| compound | system | theory | remark | result |
|---|---|---|---|---|
| TiN(111), with a full layer of O in the places of the next N, and H on one O in three, carrying the product of O-H* + Ru(dmbd)(CO)3 → O-Ru(CO)3(dmbd·H)* | reaction Ru(CO)3(dmbd·H)* + H2 → RuH(CO)3(dmbd·H)* + H* (with that H on an atom that held the fragment), 0.93 nm² cell | r2SCAN+rVV10 | not checked against measurements | E_TS − E(separated reactants) 0.00 eV; adsorbed-product state energy with respect to the isolated reactants -0.40 eV |
| clean (111) facet of Cu | reaction SiH2(NEt2)2 → C8H21N2Si* + H* (by C-H scission; SiH2(NEt2)2 = bis(diethylamino)silane) at a full inhibitor layer of aniline (bound by aniline → C6H6N* + ½ H2; 5.4 per nm²), less one molecule per cell,, surface cell area 1.48 nm² | optB88-vdW//r2SCAN+rVV10 | not checked against measurements | E_TS − E(separated reactants) 1.66 eV; activation energy from the adsorbed state 2.46 eV; TS energy on the inhibited surface relative to that on the uninhibited surface, each at its best site 1.82 eV; adsorbed-product state energy with respect to the isolated reactants 1.23 eV |
| a-HfO₂ (6.7 OH/nm²) | reaction HfCl4 → HfCl3* + Cl* at a full inhibitor layer of butyl(dimethylamino)dimethylsilane (bound by SiMe2(nBu)(NMe2) + H* → SiC6H15* + C2H7N; 2.5 per nm²), surface cell area 1.19 nm² | rev-vdW-DF2//r2SCAN+rVV10 | not checked against measurements; one patch of a glass that a learned potential made; the top may be a constrained point on the way into the layer; the top of the way in, as none of the reaction's own was located | E_TS − E(separated reactants) 1.11 eV; TS energy on the inhibited surface relative to that on the uninhibited surface, each at its best site 2.87 eV |
| clean (0001) facet of Ru | reaction [C8H17S]* + HfCl4 → Cl* + [C8H17S]HfCl3 at a full inhibitor layer of 1-octanethiol (bound by OctSH → C8H17S* + ½ H2; 5.7 per nm²), surface cell area 1.57 nm² | r2SCAN+rVV10 | not checked against measurements; the top may be a constrained point on the way into the layer | E_TS − E(separated reactants) 2.73 eV |
| bare W(110) | reaction WOCl4 → WOCl3* + Cl* at a full inhibitor layer of aniline (bound by aniline → C6H6N* + ½ H2; 2.7 per nm²), less one molecule per cell,, 1.48 nm² cell | rev-vdW-DF2//r2SCAN+rVV10 | not checked against measurements; an unconfirmed saddle | E_TS − E(separated reactants) -4.45 eV; activation energy from the adsorbed state 0.02 eV |
| a-SiO₂ (4.1 OH/nm²) | reaction O-H* + MoO2Cl2 → O-MoO2Cl* + HCl at a full inhibitor layer of benzoic acid (bound by PhCOOH + OH* → C7H5O2* + H2O; 3.4 per nm²), less one molecule per cell,, surface cell area 1.45 nm² | HSE06-D3(BJ)//r2SCAN+rVV10 | not checked against measurements; one patch of a glass that a learned potential made; the slab has a lower form | E_TS − E(separated reactants) 0.07 eV; activation energy from the adsorbed state 1.14 eV; adsorbed-product state energy with respect to the isolated reactants -0.08 eV; reaction energy between isolated reactants and isolated products -0.06 eV |
| NH₂/NH-terminated amorphous Si₃N₄ (4.3 NH₂/nm², 4.3 NH/nm²) | reaction [C8H17O3P]H* + HfCp(NMe2)3 → [C8H17O3P]Hf(C5H5)(NMe2)2* + HNMe2 (HfCp(NMe2)3 = (cyclopentadienyl)tris(dimethylamido)hafnium) at a full inhibitor layer of octylphosphonic acid (bound by OctPO3H2 + NH2* → PC8H18O3* + NH3; 4.3 per nm²), less one molecule per cell,, surface cell area 1.16 nm² | optB88-vdW//r2SCAN+rVV10 | not checked against measurements; its edge-sharing tetrahedra may be unusually reactive; one patch of a glass that a learned potential made; the reference layer relaxed to a lower form; the slab has a lower form | E_TS − E(separated reactants) 0.75 eV; activation energy from the adsorbed state 1.72 eV; adsorbed-product state energy with respect to the isolated reactants -0.91 eV; reaction energy between isolated reactants and isolated products 0.06 eV |
| wurtzite CoO(0001) with 5.7 bridging OH per nm² (a model of native cobalt oxide) | reaction O-H* + Ru(EtCp)2 → O-Ru(EtCp)* + EtCpH (Ru(EtCp)2 = bis(ethylcyclopentadienyl)ruthenium) at a full inhibitor layer of butylphosphonic acid (bound by BuPO3H2 → PC4H10O3* + H*; 2.8 per nm²), surface cell area 1.40 nm² | optB88-vdW//r2SCAN+rVV10 | not checked against measurements; an unconfirmed saddle; this method nearly closes the oxide's gap | E_TS − E(separated reactants) 2.86 eV; activation energy from the adsorbed state 4.15 eV; TS energy on the inhibited surface relative to that on the uninhibited surface, each at its best site 2.23 eV |
| clean (110) facet of Mo | reaction MoO2Cl2 → MoOCl2* + O* at a full inhibitor layer of pyridine (bound by pyridine → C5H4N* + ½ H2; 4.6 per nm²), surface cell area 1.54 nm² | rev-vdW-DF2//r2SCAN+rVV10 | not checked against measurements; other bonds change too; the inhibitors move aside, over an unknown barrier; the top may be a constrained point on the way into the layer; the top may be too high | E_TS − E(separated reactants) -0.39 eV; TS energy on the inhibited surface relative to that on the uninhibited surface, each at its best site 4.25 eV |
| amorphous Al2O3 with 7.2 OH per nm² | reaction O-H* + InCp → O-In* + CpH (InCp = (cyclopentadienyl)indium) at a full inhibitor layer of (dimethylamino)trimethylsilane (bound by SiMe3(NMe2) + H* → SiC3H9* + C2H7N; 2.7 per nm²), less one molecule per cell,, 1.11 nm² cell | HSE06-D3(BJ)//r2SCAN+rVV10 | not checked against measurements; one patch of a glass that a learned potential made; the slab has a lower form | E_TS − E(separated reactants) -0.10 eV; activation energy from the adsorbed state 0.89 eV; TS energy on the inhibited surface relative to that on the uninhibited surface, each at its best site 0.04 eV; adsorbed-product state energy with respect to the isolated reactants -1.27 eV; reaction energy between isolated reactants and isolated products -0.60 eV |
| amorphous WO₃ with an OH density of 4.1 nm⁻², as a model of native W oxide | reaction [C4H9O3P]H* + HfCl4 → [C4H9O3P]HfCl3* + HCl at a full inhibitor layer of butylphosphonic acid (bound by BuPO3H2 + OH* → PC4H10O3* + H2O; 1.4 per nm²), less one molecule per cell,, surface cell area 1.46 nm² | r2SCAN+rVV10 | not checked against measurements; one patch of a glass that a learned potential made | E_TS − E(separated reactants) -0.82 eV; activation energy from the adsorbed state 0.34 eV; adsorbed-product state energy with respect to the isolated reactants -0.98 eV; reaction energy between isolated reactants and isolated products -0.60 eV |